{"compound": "CoCu5Al", "space_group": "R3m", "method": "MACE-MPA-0 (machine-learned potential)", "c44 [GPa]": 47.70, "ν (Hill average)": 0.325, "longitudinal wave speed cL in a polycrystal [km/s]": 5.105, "transverse wave speed cT in a polycrystalline solid [km/s]": 2.597, "Debye temperature from elastic wave velocities [K]": 375.7}
{"compound": "LiLuS2", "space_group": "R-3m", "method": "HISS", "c44 [GPa]": 23.26, "ν (Hill average)": 0.240, "longitudinal wave speed cL in a polycrystal [km/s]": 4.394, "transverse wave speed cT in a polycrystalline solid [km/s]": 2.569, "Debye temperature from elastic wave velocities [K]": 315.7}
{"compound": "Y2RuNi", "space_group": "P4/mmm", "method": "PBEsol", "c44 [GPa]": 39.24, "ν (Hill average)": 0.308, "longitudinal wave speed cL in a polycrystal [km/s]": 4.783, "transverse wave speed cT in a polycrystalline solid [km/s]": 2.521, "Debye temperature from elastic wave velocities [K]": 315.9}
{"compound": "Zn2PCl", "space_group": "I-42d", "method": "r2SCAN", "c44 [GPa]": 21.81, "maximum zone-centre phonon frequency ω_max of the modelled cell [cm-1]": 421.8, "ν (Hill average)": 0.342}
{"compound": "AuAg3In", "space_group": "R3m", "method": "SevenNet-l3i5 (machine-learned potential)", "c44 [GPa]": 7.76, "ν (Hill average)": 0.452, "longitudinal wave speed cL in a polycrystal [km/s]": 2.821, "transverse wave speed cT in a polycrystalline solid [km/s]": 0.834, "Debye temperature from elastic wave velocities [K]": 105.7}
{"compound": "Y4RuCu2Zn", "space_group": "R-3m", "method": "MACE-MPA-0 (machine-learned potential)", "c44 [GPa]": 33.03, "ν (Hill average)": 0.290, "longitudinal wave speed cL in a polycrystal [km/s]": 4.375, "transverse wave speed cT in a polycrystalline solid [km/s]": 2.378, "Debye temperature from elastic wave velocities [K]": 284.8}
{"compound": "CaF2", "space_group": "P42/mnm", "lab value": "CaF2 (Fm-3m): Poisson's ratio = 0.28 (polycrystal, hot forged)", "method": "PBEsol", "c44 [GPa]": 25.30, "ν (Hill average)": 0.346}
{"compound": "Ta5Rh4Pt", "space_group": "P4/mmm", "method": "MACE-MPA-0 (machine-learned potential)", "c44 [GPa]": 92.02, "ν (Hill average)": 0.352, "longitudinal wave speed cL in a polycrystal [km/s]": 4.688, "transverse wave speed cT in a polycrystalline solid [km/s]": 2.239, "Debye temperature from elastic wave velocities [K]": 297.2}
{"compound": "Sc3Hf3Ti2N8", "space_group": "R-3m", "method": "SevenNet-0 (machine-learned potential)", "c44 [GPa]": 130.0, "maximum zone-centre phonon frequency ω_max of the modelled cell [cm-1]": 592.1, "excess enthalpy over a mechanical mixture of R-3m Sc3Hf5N8 and R-3m Sc3Ti5N8 [meV per atom]": -7.407, "ν (Hill average)": 0.311, "longitudinal wave speed cL in a polycrystal [km/s]": 6.983, "transverse wave speed cT in a polycrystalline solid [km/s]": 3.659}
{"compound": "K2Mg2AsBi", "space_group": "P4mm", "method": "HSE06", "c44 [GPa]": 12.66, "ν (Hill average)": 0.223, "longitudinal wave speed cL in a polycrystal [km/s]": 3.532, "transverse wave speed cT in a polycrystalline solid [km/s]": 2.110, "Debye temperature from elastic wave velocities [K]": 223.1}
{"compound": "In4AlP5", "space_group": "I-4m2", "method": "PET-OMAD-S (machine-learned potential)", "c44 [GPa]": 43.57, "ν (Hill average)": 0.295, "hardness (Vickers, empirical estimate) [GPa]": 4.907, "longitudinal wave speed cL in a polycrystal [km/s]": 5.052, "transverse wave speed cT in a polycrystalline solid [km/s]": 2.724, "Debye temperature from elastic wave velocities [K]": 312.5}
{"compound": "CsKMg2Sb2", "space_group": "P4mm", "method": "PET-MAD-S 1.6 (machine-learned potential)", "c44 [GPa]": 9.81, "ν (Hill average)": 0.218, "longitudinal wave speed cL in a polycrystal [km/s]": 3.118, "transverse wave speed cT in a polycrystalline solid [km/s]": 1.873, "Debye temperature from elastic wave velocities [K]": 189.4}
{"compound": "ScPt2Si2", "space_group": "P4/nmm", "method": "PET-OMat-S (machine-learned potential)", "c44 [GPa]": 51.71, "ν (Hill average)": 0.381, "longitudinal wave speed cL in a polycrystal [km/s]": 4.617, "transverse wave speed cT in a polycrystalline solid [km/s]": 2.023, "Debye temperature from elastic wave velocities [K]": 267.4}
{"compound": "Zr6GaBi2", "space_group": "P-62m", "method": "PET-OMAD-S (machine-learned potential)", "c44 [GPa]": 59.05, "maximum zone-centre phonon frequency ω_max of the modelled cell [cm-1]": 262.7, "ν (Hill average)": 0.305, "longitudinal wave speed cL in a polycrystal [km/s]": 4.311, "transverse wave speed cT in a polycrystalline solid [km/s]": 2.284, "Debye temperature from elastic wave velocities [K]": 270.7}
{"compound": "La2CuZn4Al3", "space_group": "P-4m2", "method": "PET-OMat-S (machine-learned potential)", "c44 [GPa]": 36.09, "ν (Hill average)": 0.293}
{"compound": "Zr2Nb2CN3", "space_group": "R3m", "method": "SevenNet-0 (machine-learned potential)", "c44 [GPa]": 121.2, "ν (Hill average)": 0.351, "longitudinal wave speed cL in a polycrystal [km/s]": 7.250, "transverse wave speed cT in a polycrystalline solid [km/s]": 3.474, "Debye temperature from elastic wave velocities [K]": 511.4}
{"compound": "HfP2O6Cl2", "space_group": "P-3m1", "method": "SevenNet-0+D3(BJ) (machine-learned potential)", "c44 [GPa]": 26.80, "maximum zone-centre phonon frequency ω_max of the modelled cell [cm-1]": 1068, "ν (Hill average)": 0.186}
{"compound": "MoCr8", "space_group": "I4/mmm", "method": "PET-OMat-S (machine-learned potential)", "c44 [GPa]": 93.00, "ν (Hill average)": 0.270, "longitudinal wave speed cL in a polycrystal [km/s]": 6.765, "transverse wave speed cT in a polycrystalline solid [km/s]": 3.799, "Debye temperature from elastic wave velocities [K]": 548.4}
{"compound": "TiNi3", "space_group": "I4/mmm", "method": "MEAM (force field)", "c44 [GPa]": 93.66, "ν (Hill average)": 0.278, "longitudinal wave speed cL in a polycrystal [km/s]": 5.820, "transverse wave speed cT in a polycrystalline solid [km/s]": 3.228, "Debye temperature from elastic wave velocities [K]": 467.6}
{"compound": "Co2PdNi4", "space_group": "R3m", "method": "SevenNet-l3i5 (machine-learned potential)", "c44 [GPa]": 73.27, "ν (Hill average)": 0.341, "longitudinal wave speed cL in a polycrystal [km/s]": 6.204, "transverse wave speed cT in a polycrystalline solid [km/s]": 3.047, "Debye temperature from elastic wave velocities [K]": 451.0}
{"compound": "Bi2AsTe", "space_group": "R-3m", "method": "PET-OMat-S (machine-learned potential)", "c44 [GPa]": 27.40, "ν (Hill average)": 0.394, "longitudinal wave speed cL in a polycrystal [km/s]": 2.891, "transverse wave speed cT in a polycrystalline solid [km/s]": 1.210, "Debye temperature from elastic wave velocities [K]": 130.6}
{"compound": "BeGeN2", "space_group": "I-42d", "method": "PET-OMAD-S (machine-learned potential)", "c44 [GPa]": 185.4, "ν (Hill average)": 0.210, "longitudinal wave speed cL in a polycrystal [km/s]": 8.799, "transverse wave speed cT in a polycrystalline solid [km/s]": 5.330, "Debye temperature from elastic wave velocities [K]": 837.4}
{"compound": "Hg3ZnSe2Te2", "space_group": "R3m", "method": "MACE-MPA-0 (machine-learned potential)", "c44 [GPa]": 12.92, "ν (Hill average)": 0.335, "longitudinal wave speed cL in a polycrystal [km/s]": 2.890, "transverse wave speed cT in a polycrystalline solid [km/s]": 1.438, "Debye temperature from elastic wave velocities [K]": 151.0}
{"compound": "RbVN2", "space_group": "Fd-3m", "method": "PBEsol", "c44 [GPa]": 51.68, "ν (Hill average)": 0.349}